WC run on Li2TlInI4 [P2/m, monoclinic] finished: calculated bandgap energy = 1.60 eV
DFT-HSE06 run on SrPd2SiP [I4mm, tetragonal] finished: bulk modulus B0 = 110 GPa